Compound	System	Functional	Remark	Result
β-Ga2O3:Se (C2/m) with [Se] = 1.6×10²¹ cm⁻³ (4.17% of the Ga sites)	charge-neutral periodic doping, site bonded to 4 oxygen atoms, cell fixed to the undoped r2SCAN lattice, dopant site symmetry m, no spin-orbit interaction	LAK on r2SCAN geometries	not checked against measurements; another form is close in energy, and other methods may prefer it	calculated second-lowest majority-spin impurity band in the forbidden gap, mean energy relative to the valence band edge 1.76 eV; calculated E_min − E_VBM of the second-lowest majority-spin impurity band in the gap 1.72 eV; calculated E_top of the second-lowest majority-spin gap impurity band, referenced to EV 1.79 eV; fractional occupancy of the second-lowest impurity band in the band gap, majority spin 100 %; fraction of the second-lowest majority-spin impurity band in the gap localized on Se 45 %; neighbor-atom character around Se of the second-lowest in-gap impurity band in the majority-spin channel 40 %
4H polytype of SiC (P6₃mc) with thallium substituted for 2.78% of its carbon atoms (1.3×10²¹ dopants per cm³)	ordered neutral h-site dopants, 4 Si neighbors, undoped-host lattice (r2SCAN), site sym. 3m, w/o SOC	LAK on r2SCAN geometries	not checked against measurements; another form is close in energy, and other methods may prefer it	calculated second-lowest majority-spin impurity band in the forbidden gap, mean energy relative to the valence band edge 1.54 eV; calculated E_min − E_VBM of the second-lowest majority-spin impurity band in the gap 1.36 eV; calculated E_top of the second-lowest majority-spin gap impurity band, referenced to EV 2.20 eV; fractional occupancy of the second-lowest impurity band in the band gap, majority spin 99 %; fraction of the second-lowest majority-spin impurity band in the gap localized on Tl 31 %; neighbor-atom character around Tl of the second-lowest in-gap impurity band in the majority-spin channel 26 %